{"formula": "LiGe", "sg": "I4₁/amd, #141", "measured": "LiGe (I41/a): density = 3.75 g/cm³", "xc": "r2SCAN", "mass density [g/cc]": 4.17, "decomposition energy (negative if stable) [meV per atom]": 114, "cohesive energy (E_coh) [eV atom⁻¹]": 2.92, "density of states at the Fermi level [per eV per atom]": 0.26}
{"formula": "Cd₂Zn₃In₂Ga₃As₅S₅", "sg": "Pmm2, #25", "xc": "r2SCAN", "mass density [g/cc]": 4.96, "cohesive energy (E_coh) [eV atom⁻¹]": 3.09}